Simulation summary

* molybdenum: DFT (PBE) single-crystal elastic constant C44 100.8 GPa [experimental value: C44 110 GPa (bcc)]
* Co2Fe3Ni in P4/mmm, No. 123: PET-OMat-S (machine-learned potential) single-crystal elastic constant C44 111.4 GPa, ν_VRH 0.359